DFT results

Formula  Symmetry  Case  Method  Remark  Result
SrMgPt2Ga4  Amm2  -  DFT (r2SCAN)  -  lattice parameter a 7.190 angstrom; unit cell dimension b 4.229 angstrom; c-axis length 9.933 angstrom; calculated density 8.588 g/cm3; ⟨dNN⟩ 2.638 angstrom
CsRb2TlCl6  R3  -  SG4  -  K0 13 GPa
KCd2InTe3Se  Cm  -  DFT (r2SCAN)  doubtful: the cell and its end members may not have kept one structure  formation energy referenced to the I-42m phases of KCd2InSe4 and KCd2InTe4 0.978 meV per atom
Hg2AtBr3  Cm  -  r2SCAN+D3(BJ)  doubtful  orientationally averaged effective hole mass (harmonic average) 1.038 m_e
Cd2MgSe2Te  P3m1  -  hybrid DFT (HSE06)  -  calculated min. direct gap 1.639 eV
ordered Sr0.5Ca1.5PbSnO6  P1  -  DFT (PBEsol)  -  low-frequency dielectric constant 24.9
VB4  Immm  -  MS-PBEl  -  cell volume per atom 7.9 A^3/atom
HfSn2S6  R-3  at 2 GPa  HSE06+D3(BJ)  -  minimum optical phonon frequency ω_min at the Γ point (imaginary modes negative) 40.03 cm-1